First-principles data

r2SCAN+rVV10 gives La2Ag3Pd [Pmm2, no. 25] a density of states N(E) averaged over approximately EF ± 0.2 eV of 0.715 states/eV per atom.

HSE06 predicts that CaLaSe2 [P4/mmm, no. 123] has a density of states N(E) averaged over approximately EF ± 0.2 eV of 0.256 states/eV per atom, an avg. Fermi velocity vF of 8.841 10⁵ m/s, a modulus of rigidity (Hill average) of 36.42 GPa, a modulus of elasticity (Hill average) of 91.68 GPa, a second-order elastic constant C11 of 110.2 GPa and a second-order elastic constant C12 of 62.38 GPa.

r2SCAN-L predicts that SrSnSe3 [Pm-3m, no. 221] has a density of states N(E) averaged over approximately EF ± 0.2 eV of 0.521 states/eV per atom.

LDA predicts that Cr2PdB2 [Immm, no. 71] (remark: not the ground state; doubtful) has a density of states N(E) averaged over approximately EF ± 0.2 eV of 0.688 states/eV per atom.

SCAN predicts that Hf4SnC2As [P-6m2, no. 187] has a density of states N(E) averaged over approximately EF ± 0.2 eV of 0.241 states/eV per atom.

r²SCAN predicts that Mg2PdAl [P63/mmc, no. 194] has a density of states N(E) averaged over approximately EF ± 0.2 eV of 0.289 states/eV per atom, a modulus of rigidity (Hill average) of 46.87 GPa, a modulus of elasticity (Hill average) of 118.0 GPa, a second-order elastic constant C11 of 158.7 GPa, a second-order elastic constant C12 of 72.70 GPa and a second-order elastic constant C13 of 40.83 GPa.

rev-vdW-DF2 gives Hf3SSeTe4 [P3m1, no. 156] ((0001) in-plane biaxial strain of +1.6%) a density of states N(E) averaged over approximately EF ± 0.2 eV of 0.215 states/eV per atom, an energy relative to the unstrained structure of 3.610 meV/atom and a ⟨σ∥⟩ (tension positive) of 1.344 GPa.

SG4 gives NbCr4Mo2 [R-3m] a density of states N(E) averaged over approximately EF ± 0.2 eV of 0.635 states/eV per atom.